1. Al2SeSI2 [P-1]: r2SCAN+D3(BJ)-ATM (remark: doubtful) hole mass (harmonic mean over directions) 0.855 m_e
2. MgSrCu2 [P63/mmc]: PET-OMat-S (machine-learned potential) volume 23.1 Å³ per atom
3. Cu2CdSiSe2Te2 [C2]: HLE17 electron effective mass 0.14 electron masses
4. LuCo2B2 [Fddd]: DFT-PBEsol (remark: without LO-TO splitting) highest zone-center phonon 794 cm⁻¹
5. PbGaAlS4 [P4/nbm]: vdW-DF3-opt1 calculated smallest direct gap 1.997 eV
6. FeMo2Mn [F-43m]: DFT-r2SCAN (remark: without LO-TO splitting) highest zone-center phonon 249 cm⁻¹
7. Ca2RhPt3 [R-3m], shear strain of +2.25% between the [1-100] and [0001] directions: rev-vdW-DF2 density of states within about 0.2 eV of the Fermi level 0.422 states/eV per atom, energy relative to the unstrained cell 1.850 meV/atom, shear stress 1.438 GPa
8. Sc5InN6 [P2/m]: MACE-MPA-0 (machine-learned potential) (remark: without LO-TO splitting) highest zone-center phonon 626 cm⁻¹
9. SnBr2I2 [C2/c], pressurized to 4.5 GPa: rVV10 calculated band gap 1.04 eV
10. CuHfN2 [P3m1]: SCAN+rVV10 density of states within about 0.2 eV of the Fermi level 0.857 states/eV per atom, mean Fermi velocity 2.540 10⁵ m/s
11. Mg3AuGa3Ge2 [P-62m]: mBEEF formation energy -0.25 eV per atom
12. Sr4Te3 [R-3m], pressurized to 0.5 GPa: DFT-HSE06 volume 40.5 Å³ per atom
13. CdWN2 [P63mc], in the unit cell of ZnWN2: DFT-r2SCAN lowest optical phonon at the zone centre (negative if imaginary) -57.01 cm⁻¹
14. ZrNb2Si6 [C222]: WC volume 15.0 Å³ per atom
15. Ca2GeSe3 [P-3m1]: DFT-r2SCAN volume 25.2 Å³ per atom
16. digallium triselenide [R-3c]: DFT (LDA) density of states within about 0.2 eV of the Fermi level 0.072 states/eV per atom
17. Hg3ZnTe4 [I-42m]: DFT (LDA) elastic constant C44 24.19 GPa, Poisson's ratio (Hill average) 0.343, longitudinal speed of sound in a polycrystal 3.058 km/s, transverse speed of sound in a polycrystal 1.496 km/s, elastic Debye temperature 157.4 K
18. Ta2TiW5 [Pmm2]: DFT-HSE06 density of states within about 0.2 eV of the Fermi level 0.694 states/eV per atom
19. KNaCu2Se2 [P-3m1]: TASK electron effective mass 0.17 electron masses
20. HfZrN [P3m1]: DFT-HSE06 density of states within about 0.2 eV of the Fermi level 0.591 states/eV per atom, mean Fermi velocity 3.623 10⁵ m/s
21. L12 TiIr3 [Pm-3m]: DFT-r2SCAN density of states within about 0.4 eV of the Fermi level 0.698 states/eV per atom
22. BaLaCuSe3 [Cmcm], in the unit cell of BaYCuSe3: DFT-PBEsol calculated band gap 0.94 eV
23. YCo2P2 [I4/mmm], (100) plane strained biaxially by -1.6%: DFT-HSE06 (remark: without LO-TO splitting) highest zone-center phonon 440 cm⁻¹
24. Ag2TeI6 [R-3]: r2SCAN+rVV10+SOC calculated smallest direct gap 1.220 eV
25. MoAlSb [I4mm]: r2SCAN+SOC density of states within about 0.4 eV of the Fermi level 0.130 states/eV per atom
26. Na4ZnAs2 [R-3m]: DFT-PBEsol (remark: doubtful) mean electronic relative permittivity 6.519, mean lattice thermal conductivity at 300 K 1.609 W/(m K), lattice thermal conductivity across the c axis at 300 K 1.754 W/(m K), lattice thermal conductivity along the c axis at 300 K 1.319 W/(m K), mean lattice thermal conductivity at 300 K with a single isotope of each element 1.612 W/(m K), long-wavelength refractive index (mean over directions) 2.553
27. MgAg2SiTe4 [I-42m]: DFT-PBEsol elastic constant C13 40.14 GPa, elastic constant C33 55.86 GPa, elastic constant C44 19.28 GPa, Poisson's ratio (Hill average) 0.364, longitudinal speed of sound in a polycrystal 3.495 km/s, transverse speed of sound in a polycrystal 1.617 km/s
28. Sc2SSe2 [R-3m]: rVV10 elastic constant C13 15.08 GPa, elastic constant C33 52.73 GPa, elastic constant C44 11.46 GPa, Poisson's ratio (Hill average) 0.263
29. MnCuN [P4/nmm], at 12 GPa: r2SCAN-L volume 9.5 Å³ per atom
30. YCo2B2 [Fddd]: DFT-HSE06 density of states within about 0.2 eV of the Fermi level 0.298 states/eV per atom
31. GaAl3N2P2 [Pm], +4.5% axial strain along [001] at fixed cross-section: DFT (LDA) energy relative to the unstrained cell 18.81 meV/atom, uniaxial stress, positive in tension 9.148 GPa
32. Li2CN2 [I4/mmm]: DFT (LDA) electron effective mass 0.70 electron masses